Computed values

At the r2SCAN + spin-orbit coupling level, Fe3 Mn1 Nb2 in P6<sub>3</sub>/mmc, hexagonal shows a magnetic anisotropy constant of -1.22 MJ/m³ and a magnetic anisotropy energy of -0.16 meV per magnetic atom. According to r2SCAN + spin-orbit coupling, Co17 H3 Y2 in R-3m, rhombohedral has a magnetic anisotropy constant of 0.79 MJ/m³, a magnetic anisotropy energy of 0.070 meV per magnetic atom, a magnetic anisotropy field of 1.5 T, a magnetic hardness parameter of 0.76 and a bound on the energy product of 346 kJ/m³. According to r2SCAN + spin-orbit coupling, LaV(PO4)2 in C2/m has a magnetic anisotropy constant of 0.018 MJ/m³ and a magnetic anisotropy energy of 0.017 meV per magnetic atom. At the r2SCAN + spin-orbit coupling level, Mo1 Se6 V2 in C2/m, monoclinic shows a magnetic anisotropy constant of 0.069 MJ/m³ and a magnetic anisotropy energy of 0.040 meV per magnetic atom. According to r2SCAN + spin-orbit coupling, Ni6 Pt1 Sb1 in P-6m2, hexagonal has a magnetic anisotropy constant of -4.49 MJ/m³ and a magnetic anisotropy energy of -0.39 meV per magnetic atom. At the r2SCAN + spin-orbit coupling level, Ag1 V3 in Cmmm, orthorhombic shows a magnetic anisotropy constant of 0.072 MJ/m³ and a magnetic anisotropy energy of 0.013 meV per magnetic atom. At the r2SCAN + spin-orbit coupling level, Mn1 Se3 Th1 in Cmcm, orthorhombic shows a magnetic anisotropy constant of 0.016 MJ/m³ and a magnetic anisotropy energy of 0.012 meV per magnetic atom. According to r2SCAN + spin-orbit coupling, Au3 Co1 Y4 in P4/mmm, tetragonal has a magnetic anisotropy constant of 0.96 MJ/m³ and a magnetic anisotropy energy of 1.1 meV per magnetic atom. At the r2SCAN + spin-orbit coupling level, Fe9 Ge1 in C2/m, monoclinic shows a magnetic anisotropy constant of 0.17 MJ/m³, a magnetic anisotropy energy of 0.014 meV per magnetic atom, a magnetic anisotropy field of 0.19 T and a bound on the energy product of 309 kJ/m³. According to r2SCAN + spin-orbit coupling, delafossite silver chromium dioxide in R-3m, rhombohedral has a magnetic anisotropy constant of -0.34 MJ/m³ and a magnetic anisotropy energy of -0.10 meV per magnetic atom. According to r2SCAN + spin-orbit coupling, Ir1 Ni14 Zn1 in Amm2, orthorhombic has a magnetic anisotropy constant of 0.66 MJ/m³, a magnetic anisotropy energy of 0.049 meV per magnetic atom, a magnetic anisotropy field of 2.4 T, a magnetic hardness parameter of 1.34 and a bound on the energy product of 93 kJ/m³. At the r2SCAN + spin-orbit coupling level, Co1 Ir5 Mo2 in Amm2, orthorhombic shows a magnetic anisotropy constant of 0.32 MJ/m³ and a magnetic anisotropy energy of 0.22 meV per magnetic atom. According to r2SCAN + spin-orbit coupling, Ge1 Ni1 Rh3 in Cmcm, orthorhombic has a magnetic anisotropy constant of 0.11 MJ/m³ and a magnetic anisotropy energy of 0.046 meV per magnetic atom. At the r2SCAN + spin-orbit coupling level, BaTi4Te8 in R-3m shows a magnetic anisotropy constant of -1.95 MJ/m³ and a magnetic anisotropy energy of -1.3 meV per magnetic atom. According to r2SCAN + spin-orbit coupling, Ir12 Mn3 V1 in P4/mmm, tetragonal has a magnetic anisotropy constant of 0.21 MJ/m³ and a magnetic anisotropy energy of 0.096 meV per magnetic atom. According to r2SCAN + spin-orbit coupling, CrPd3 in I4/mmm has a magnetic anisotropy constant of -1.50 MJ/m³ and a magnetic anisotropy energy of -0.55 meV per magnetic atom. According to r2SCAN + spin-orbit coupling, Ni1 Pt1 Rh1 Sc1 in Pmmm, orthorhombic has a magnetic anisotropy constant of 1.15 MJ/m³, a magnetic anisotropy energy of 0.41 meV per magnetic atom, a magnetic anisotropy field of 14 T, a magnetic hardness parameter of 5.71 and a bound on the energy product of 9 kJ/m³. According to r2SCAN + spin-orbit coupling, Fe5 Mn2 Ta1 in I4/mmm, tetragonal has a magnetic anisotropy constant of 1.22 MJ/m³ and a magnetic anisotropy energy of 0.11 meV per magnetic atom. At the r2SCAN + spin-orbit coupling level, Mn1 Nb1 Ni4 in C2/m, monoclinic shows a magnetic anisotropy constant of 0.12 MJ/m³ and a magnetic anisotropy energy of 0.055 meV per magnetic atom. According to r2SCAN + spin-orbit coupling, MgCoSb in P4/nmm has a magnetic anisotropy constant of -0.28 MJ/m³ and a magnetic anisotropy energy of -0.094 meV per magnetic atom. According to r2SCAN + spin-orbit coupling, F6 Ga1 Gd1 in R-3, rhombohedral has a magnetic anisotropy constant of -0.0097 MJ/m³ and a magnetic anisotropy energy of -0.0073 meV per magnetic atom. According to r2SCAN + spin-orbit coupling, diiron nitride in P-1, triclinic has a magnetic anisotropy constant of 1.02 MJ/m³, a magnetic anisotropy energy of 0.097 meV per magnetic atom, a magnetic anisotropy field of 2.1 T, a magnetic hardness parameter of 0.95 and a bound on the energy product of 282 kJ/m³. According to r2SCAN + spin-orbit coupling, Mg2Co2Si in P4/mbm has a magnetic anisotropy constant of 0.14 MJ/m³ and a magnetic anisotropy energy of 0.031 meV per magnetic atom. At the r2SCAN + spin-orbit coupling level, Cr1 Fe2 Rh3 in Cmmm, orthorhombic shows a magnetic anisotropy constant of 0.30 MJ/m³, a magnetic anisotropy energy of 0.050 meV per magnetic atom, a magnetic anisotropy field of 0.57 T, a magnetic hardness parameter of 0.47 and a bound on the energy product of 330 kJ/m³. According to r2SCAN + spin-orbit coupling, Fe4Co in I4/mmm has a magnetic anisotropy constant of 0.0038 MJ/m³ and a magnetic anisotropy energy of 0.0003 meV per magnetic atom. According to r2SCAN + spin-orbit coupling, FrBa2Cr2F11 in I4/mmm has a magnetic anisotropy constant of -0.030 MJ/m³ and a magnetic anisotropy energy of -0.026 meV per magnetic atom. According to r2SCAN + spin-orbit coupling, Fe6IrGe in P4/mmm has a magnetic anisotropy constant of -0.72 MJ/m³ and a magnetic anisotropy energy of -0.075 meV per magnetic atom. According to r2SCAN + spin-orbit coupling, Ti6FeTe2 in P-62m has a magnetic anisotropy constant of 0.077 MJ/m³ and a magnetic anisotropy energy of 0.076 meV per magnetic atom. According to r2SCAN + spin-orbit coupling, Al2 Co1 Rh1 in P4/mmm, tetragonal has a magnetic anisotropy constant of 0.064 MJ/m³ and a magnetic anisotropy energy of 0.020 meV per magnetic atom. According to r2SCAN + spin-orbit coupling, YFe8Al4 in I4/mmm has a magnetic anisotropy constant of 0.0030 MJ/m³ and a magnetic anisotropy energy of 0.0004 meV per magnetic atom. At the r2SCAN + spin-orbit coupling level, Fe3 Ni8 in C2/m, monoclinic shows a magnetic anisotropy constant of 0.35 MJ/m³, a magnetic anisotropy energy of 0.024 meV per magnetic atom, a magnetic anisotropy field of 0.62 T, a magnetic hardness parameter of 0.47 and a bound on the energy product of 388 kJ/m³. According to r2SCAN + spin-orbit coupling, Al2 Ir1 Mn4 Ni1 in P-4m2, tetragonal has a magnetic anisotropy constant of -2.30 MJ/m³ and a magnetic anisotropy energy of -0.38 meV per magnetic atom.